| formula | theory | minimum Si-Si separation [angstrom] |
|---|---|---|
| the Σ21 (4-21)[11-2] symmetric tilt grain boundary in diamond-cubic Si | DFT-r2SCAN | 2.28 |